compound	symmetry	system	functional	remark	result
Al(C$_{2}$H$_{5}$)$_{2}$(acac) adsorbed on the Al/Ir-terminated (110) surface of IrAl	-	acac: acetylacetonate	RPBE//rev-vdW-DF2	the same calculation in rev-vdW-DF2 missed its lab check; a bond is so stretched that an adsorbate may be little more than its pieces	adsorption energy (negative if bound) 0.74 eV; formation energy (against Al(s), CH4(g), H2O(g) and H2(g)) 8.46 eV
bulk NiCl2	R-3m	etch reaction NiCl2(s) + HCOOH(g) → NiCl(HCOO)(g) + HCl(g)	rev-vdW-DF2//r2SCAN+rVV10	only r2SCAN+rVV10 has a lab check's verdict	overall reaction energy per atom removed 2.46 eV